crystal & space group & functional & ⟨d$_{NN}$⟩ (Ge site, 6-fold coordination) [Å] \\
\hline
Ge$_6$S$_2$SeTe$_3$ & No. 12 & DFT-r2SCAN & 2.863 \\